First-principles data

## Co at the Σ9 (114)[1-10] symmetric tilt grain boundary in fcc Ir, substituting for Ir 0.5 Å from the boundary plane, one solute atom per 1.25 nm²
r2SCAN results
remark: this method missed its lab check
segregation energy from a substitutional site in bulk Ir (negative if bound): -0.20 eV